{"compound": "weissbergite (thallium antimony sulfide)", "system": "arsenic incorporated on the sulfur sublattice (site 4 of 4), 1/16 substitution", "method": "RS-DDH", "calculated largest spacing between adjacent energy levels near the Fermi level [eV]": 0.511, "calculated highest occupied to lowest unoccupied eigenvalue gap [eV]": 0.198, "M_tot per cell [μ_B]": 1, "largest atomic spin magnetic moment [μ_B]": 0.280, "experiment": "undoped TlSbS2 (P-1): band gap 1.56 eV (300 K, indirect, reflectivity)"}
{"compound": "K8BC7", "space_group": "C222", "system": "two solute atoms near each other", "method": "HSE12", "calculated largest spacing between adjacent energy levels near the Fermi level [eV]": 1.821, "calculated highest occupied to lowest unoccupied eigenvalue gap [eV]": 1.821, "M_tot per cell [μ_B]": 2, "largest atomic spin magnetic moment [μ_B]": 0.294}
{"compound": "magnesium orthosilicate", "space_group": "Cmc21", "method": "PBEsol", "calculated largest spacing between adjacent energy levels near the Fermi level [eV]": 4.713, "calculated highest occupied to lowest unoccupied eigenvalue gap [eV]": 4.713, "experiment": "Mg2SiO4 (forsterite, Pnma): optical gap 7.5 eV (single crystal, onset of absorption, possibly excitonic, band gap may be higher, optical transmission)"}
{"compound": "SnGe2Si5", "space_group": "Pmm2", "system": "As substituting for Ge (site 2 of 2), 1 in 8", "method": "HSE06", "calculated largest spacing between adjacent energy levels near the Fermi level [eV]": 0.637, "calculated highest occupied to lowest unoccupied eigenvalue gap [eV]": 0.000}